rhombohedral FeBaF6 (R-3m, no. 166); r²SCAN; Curie temperature 120 K; mean-field critical temperature 153 K; Curie–Weiss θ 153 K; total magnon bandwidth W_mag 38 meV
USnF6 (P2/c); r2SCAN+rVV10; hole effective mass mh* at 5° from [001] 8.1 m_0; effective hole mass along a direction tilted 5° from the normal to the b–c plane 25 m_0